melt-quenched amorphous InGaZnO4 (quench rate 3 K/ps), O atom (bonded to 3 Ga; 3.03 Å from the defect) at an O vacancy (charge 0; the missing O was bonded to 1 In, 1 Ga and 2 Zn; nearest metals Zn at 1.7 Å, Ga at 1.8 Å, Zn at 2.3 Å, In at 2.4 Å and Zn at 2.9 Å); LAK on r²SCAN geometries (remark: such values missed their lab check; a learned potential made the glass); ¹⁷O quadrupolar coupling constant C_Q: 4.34 MHz
amorphous In-Ga-O with In:Ga = 3:1, O atom (bonded to 3 In and 1 Ga; 3.22 Å from the defect) at an O vacancy (charge 0; the missing O was bonded to 3 In and 1 Ga; nearest metals Ga at 1.6 Å, In at 1.9 Å, In at 2.4 Å, In at 2.5 Å and In at 3.7 Å); LAK on r²SCAN geometries (remark: such values missed their lab check; a learned potential made the glass); ¹⁷O quadrupolar coupling constant C_Q: -2.28 MHz
amorphous In-Ga-Zn-O (In:Ga:Zn = 1:3:6), O atom (neighbours Ga at 1.86 Å (which has 4 O), Zn at 1.95 Å (4 O), Zn at 2.00 Å (3 O), Zn at 2.24 Å (4 O); 2.69 Å from the defect) at an O vacancy (charge 0; the missing O was bonded to 4 Zn; nearest metals Zn at 1.6 Å, Zn at 1.7 Å, Zn at 1.8 Å, Zn at 1.9 Å and Zn at 2.7 Å); HSE06 on r²SCAN geometries (remark: such values missed their lab check; a learned potential made the glass); ¹⁷O quadrupolar coupling constant C_Q: 3.37 MHz; electric-field-gradient (EFG) asymmetry η: 0.33
amorphous In-Ga-O with In:Ga = 1:2, O atom (bonded to 1 In and 2 Ga; 3.18 Å from the defect) at an O vacancy holding one H (charge +1; as H on metal; the missing O was bonded to 4 In; nearest metals In at 2.1 Å, In at 2.2 Å, In at 2.3 Å, Ga at 3.3 Å and In at 3.6 Å); HSE06 on r²SCAN geometries (remark: such values missed their lab check; a learned potential made the glass); ¹⁷O quadrupolar coupling constant C_Q: 5.19 MHz
amorphous In-Ga oxide (In:Ga = 2:1), O atom (bonded to 2 In and 1 Ga at 1.81 to 2.12 Å), defect-free, quenched sample 1; r2SCAN meta-GGA (remark: such values missed their lab check; a learned potential made the glass); ¹⁷O quadrupolar coupling constant C_Q: 5.39 MHz; electric-field-gradient (EFG) asymmetry η: 0.30
amorphous In-Ga-Zn-O (In:Ga:Zn = 1:3:2), O atom (bonded to 2 Ga and 1 Zn; 3.35 Å from the defect) at an O vacancy (charge +2; the missing O was bonded to 1 Ga and 2 Zn; nearest metals Zn at 2.4 Å, Zn at 2.6 Å, Ga at 2.8 Å, Ga at 3.4 Å and Ga at 3.4 Å); LAK on r²SCAN geometries (remark: such values missed their lab check; a learned potential made the glass); ¹⁷O quadrupolar coupling constant C_Q: 4.41 MHz
amorphous In-Ga-Zn-O (In:Ga:Zn = 2:2:1), O atom (bonded to 1 In and 2 Ga; to 2 In and 2 Ga without the defect; 1.44 Å from the defect) at interstitial H (charge +1; as a hydroxyl; nearest metals Ga at 2.5 Å, Ga at 2.5 Å, In at 2.6 Å, Ga at 2.7 Å and In at 3.1 Å); HSE06 on r²SCAN geometries (remark: such values missed their lab check; a learned potential made the glass); ¹⁷O quadrupolar coupling constant C_Q: 2.26 MHz
amorphous In-Ga-Zn-O (In:Ga:Zn = 2:1:1), O atom (bonded to 2 Ga and 2 Zn; 2.73 Å from the defect) at an O vacancy (charge +2; the missing O was bonded to 2 Ga and 1 Zn; nearest metals Zn at 2.0 Å, Ga at 2.2 Å, Ga at 2.3 Å, Ga at 2.5 Å and Ga at 3.3 Å); r2SCAN meta-GGA (remark: such values missed their lab check; a learned potential made the glass); ¹⁷O quadrupolar coupling constant C_Q: 3.09 MHz; electric-field-gradient (EFG) asymmetry η: 0.44
amorphous In-Ga-Zn-O (In:Ga:Zn = 3:1:1), O atom (bonded to 2 In and 1 Ga; 3.12 Å from the defect) at interstitial H (charge -1; as a hydroxyl; nearest metals Ga at 2.5 Å, In at 2.7 Å, In at 3.0 Å, In at 3.0 Å and In at 3.3 Å); LAK on r²SCAN geometries (remark: such values missed their lab check; a learned potential made the glass; it may ionize in a larger cell; metals trap two of the electrons, and in HSE06 such forms are almost never as stable as charge +1; includes a lasting rearrangement of the glass); ¹⁷O quadrupolar coupling constant C_Q: 2.75 MHz
amorphous In2O3 (a-In2O3), O atom (bonded to 3 In at 2.08 to 2.20 Å), sample 3, generated by quenching, no defect introduced; r2SCAN meta-GGA (remark: such values missed their lab check; a learned potential made the glass); ¹⁷O quadrupolar coupling constant C_Q: 5.64 MHz; electric-field-gradient (EFG) asymmetry η: 0.48
amorphous In-Ga-Zn-O (In:Ga:Zn = 1:1:4), O atom (bonded to 2 Ga and 2 Zn; to 2 Ga and 1 Zn without the defect; 3.94 Å from the defect) at interstitial H (charge -1; as H on metal; nearest metals Zn at 1.6 Å, Zn at 1.9 Å, Zn at 2.6 Å, Zn at 2.8 Å and Zn at 2.9 Å); r2SCAN meta-GGA (remark: such values missed their lab check; a learned potential made the glass; usually not the lowest form at this charge; includes a lasting rearrangement of the glass); ¹⁷O quadrupolar coupling constant C_Q: 4.73 MHz; electric-field-gradient (EFG) asymmetry η: 0.44
amorphous In-Ga-Zn-O (In:Ga:Zn = 5:1:6), O atom (bonded to 1 In and 3 Zn; 3.27 Å from the defect) at interstitial H (charge +1; as a hydroxyl; nearest metals Zn at 2.4 Å, Zn at 2.4 Å, In at 2.5 Å, Zn at 2.8 Å and In at 2.9 Å); HSE06 on r²SCAN geometries (remark: such values missed their lab check; a learned potential made the glass); ¹⁷O quadrupolar coupling constant C_Q: -2.91 MHz
amorphous In-Ga oxide (In:Ga = 1:1), O atom (of a hydroxyl; neighbours Ga at 1.94 Å (which has 4 O), In at 2.15 Å (5 O); H at 0.970 Å; 0.97 Å from the defect) at interstitial H (charge -1; as a hydroxyl; nearest metals Ga at 2.4 Å, In at 2.6 Å, Ga at 2.9 Å, Ga at 3.0 Å and Ga at 3.1 Å); LAK on r²SCAN geometries (remark: such values missed their lab check; a learned potential made the glass; metals trap two of the electrons, and in HSE06 such forms are almost never as stable as charge +1; includes a lasting rearrangement of the glass); ¹⁷O quadrupolar coupling constant C_Q: -7.11 MHz; electric-field-gradient (EFG) asymmetry η: 0.61
amorphous Ga-Zn oxide (Ga:Zn = 2:1), O atom (bonded to 1 Ga and 2 Zn at 1.82 to 1.96 Å), defect-free, quenched sample 1; HSE06 on r²SCAN geometries (remark: such values missed their lab check; a learned potential made the glass); ¹⁷O quadrupolar coupling constant C_Q: -4.57 MHz
amorphous In-Ga-Zn-O (In:Ga:Zn = 3:2:1), O atom (bonded to 3 In; 3.30 Å from the defect) at interstitial H (charge +1; as a hydroxyl; nearest metals Ga at 2.4 Å, Ga at 2.7 Å, In at 2.8 Å, Ga at 3.1 Å and Ga at 3.4 Å); HSE06 on r²SCAN geometries (remark: such values missed their lab check; a learned potential made the glass); ¹⁷O quadrupolar coupling constant C_Q: 4.48 MHz
amorphous In-Ga-Zn oxide (In:Ga:Zn = 10:1:1), O atom (bonded to 3 In and 1 Zn; 2.99 Å from the defect) at an O vacancy holding one H (charge -1; as H on metal; the missing O was bonded to 3 In; nearest metals Ga at 1.6 Å, In at 2.1 Å, In at 2.1 Å, In at 2.2 Å and In at 3.9 Å); HSE06 on r²SCAN geometries (remark: such values missed their lab check; a learned potential made the glass; it may ionize in a larger cell; metals trap two of the electrons, and in HSE06 such forms are almost never as stable as charge +1); ¹⁷O quadrupolar coupling constant C_Q: -1.93 MHz
amorphous In-Ga-Zn-O (In:Ga:Zn = 1:1:2), O atom (bonded to 1 In, 1 Ga and 2 Zn; 2.84 Å from the defect) at an O vacancy holding one H (charge +1; as H on metal; the missing O was bonded to 1 Ga and 2 Zn; nearest metals Ga at 1.8 Å, Zn at 2.0 Å, Zn at 2.5 Å, Zn at 3.5 Å and Zn at 3.7 Å); LAK on r²SCAN geometries (remark: such values missed their lab check; a learned potential made the glass); ¹⁷O quadrupolar coupling constant C_Q: -2.92 MHz
amorphous In-Ga-Zn-O (In:Ga:Zn = 1:2:1), O atom (neighbours Ga at 1.89 Å (which has 4 O), In at 2.22 Å (5 O), In at 2.23 Å (5 O), In at 2.44 Å (6 O); 1.75 Å from the defect) at an O vacancy (charge +2; the missing O was bonded to 2 In and 1 Ga; nearest metals Ga at 2.0 Å, In at 2.0 Å, In at 2.9 Å, In at 3.4 Å and Ga at 3.5 Å); HSE06 on r²SCAN geometries (remark: such values missed their lab check; a learned potential made the glass; includes a lasting rearrangement of the glass); ¹⁷O quadrupolar coupling constant C_Q: 3.08 MHz; electric-field-gradient (EFG) asymmetry η: 0.56
amorphous In-Ga-Zn-O (In:Ga:Zn = 5:1:3), O atom (bonded to 3 In and 1 Zn; 3.38 Å from the defect) at interstitial H (charge +1; as a hydroxyl; nearest metals Zn at 2.2 Å, Ga at 2.5 Å, In at 2.7 Å, In at 2.7 Å and In at 2.7 Å); LAK on r²SCAN geometries (remark: such values missed their lab check; a learned potential made the glass; the structure isn't a minimum in HSE06); ¹⁷O quadrupolar coupling constant C_Q: 2.10 MHz
amorphous In-Zn-O with In:Zn = 1:1, O atom (bonded to 3 In and 1 Zn; 3.03 Å from the defect) at interstitial H (charge +1; as a hydroxyl; nearest metals Zn at 2.4 Å, In at 2.5 Å, Zn at 2.6 Å, In at 2.7 Å and Zn at 2.7 Å); HSE06 on r²SCAN geometries (remark: such values missed their lab check; a learned potential made the glass; includes a lasting rearrangement of the glass; the sign means little, as η is near 1); ¹⁷O quadrupolar coupling constant C_Q: -3.08 MHz
amorphous In-Ga-Zn oxide (In:Ga:Zn = 2:1:2), O atom (bonded to 2 In and 1 Zn; 2.49 Å from the defect) at interstitial H (charge -1; as H on metal; nearest metals Zn at 1.6 Å, In at 2.1 Å, Zn at 2.5 Å, Ga at 2.5 Å and Zn at 3.2 Å); LAK on r²SCAN geometries (remark: such values missed their lab check; a learned potential made the glass; usually not the lowest form at this charge; includes a lasting rearrangement of the glass); ¹⁷O quadrupolar coupling constant C_Q: 4.66 MHz
amorphous In-Zn oxide (In:Zn = 1:5), O atom (bonded to 1 In and 3 Zn at 2.00 to 2.18 Å), defect-free, quenched sample 1; HSE06 on r²SCAN geometries (remark: such values missed their lab check; a learned potential made the glass); ¹⁷O quadrupolar coupling constant C_Q: 6.09 MHz